First-principles data

Q: What does PBEsol on HSE06 geometries give for a P-on-Si substitution complexed with an O-on-C substitution in 4H-silicon carbide (4H polytype, charge +2, spin 1/2, on the hexagonal site of C and the quasi-cubic site of Si, about Cs symmetry, nucleus: Si with 4 C at 1.86 to 1.91 Å, 2.9 Å from the atom with the most spin, mean of 2 alike) (remark: the isotropic part lacks core polarization)?
A: The ²⁹Si isotropic hyperfine coupling constant is -36.6 MHz and the anisotropic part b of the silicon-29 hyperfine interaction (where A∥ = a + 2b) is -3.88 MHz.

Task: estimate the DD-PBE0 on HSE06 geometries result for a B-vacancy complex in diamond cubic silicon (charge 0, spin 1/2, about Cs symmetry, nucleus: Si with 3 Si at 2.37 to 2.47 Å, 3.7 Å from the atom with the most spin, mean of 2 alike) (remark: the isotropic part lacks core polarization).
Answer: ²⁹Si isotropic hyperfine coupling constant -48.1 MHz and anisotropic part b of the silicon-29 hyperfine interaction (where A∥ = a + 2b) -3.19 MHz

Task: estimate the PBEsol on HSE06 geometries result for interstitial Ta in beta-Si3N4 (P63/m) (charge +3, spin 1, about S6 symmetry, nucleus: Si with 4 N at 1.69 to 1.78 Å, 2.86 Å from the atom with the most spin, mean of 6 alike) (remark: the isotropic part lacks core polarization).
Answer: ²⁹Si isotropic hyperfine coupling constant -4.69 MHz and anisotropic part b of the silicon-29 hyperfine interaction (where A∥ = a + 2b) -0.53 MHz

Q: What does r2SCAN on HSE06 geometries give for a Si-site vacancy complexed with a F-on-O substitution in sinoite (disilicon dinitride oxide) (charge -2, spin 1/2, about C1 symmetry, nucleus: Si with 3 N at 1.63 to 1.79 Å and 1 O at 1.66 Å, 4.46 Å from the atom with the most spin) (remark: the isotropic part lacks core polarization)?
A: The ²⁹Si isotropic hyperfine coupling constant is -9.85 MHz and the anisotropic part b of the silicon-29 hyperfine interaction (where A∥ = a + 2b) is -1.47 MHz.

Task: estimate the HSE result for interstitial H complexed with an Al-on-Si substitution in α-quartz silica (charge -1, spin 1/2, about C1 symmetry, nucleus: Si with 4 O at 1.57 to 1.63 Å, 3.52 Å from the atom with the most spin) (remark: this charge is never the stable one; the isotropic part lacks core polarization).
Answer: ²⁹Si isotropic hyperfine coupling constant -6.30 MHz and anisotropic part b of the silicon-29 hyperfine interaction (where A∥ = a + 2b) -0.72 MHz

Task: estimate the DD-PBE0 on HSE06 geometries result for interstitial B in zinc-blende SiGe (F-43m) (an ordered alloy, charge 0, spin 1/2, about Cs symmetry, nucleus: Si with 4 Ge at 2.32 to 2.41 Å, 2.32 Å from the atom with the most spin, mean of 2 alike) (remark: this charge is never the stable one; the isotropic part lacks core polarization).
Answer: ²⁹Si isotropic hyperfine coupling constant -21.6 MHz and anisotropic part b of the silicon-29 hyperfine interaction (where A∥ = a + 2b) -1.99 MHz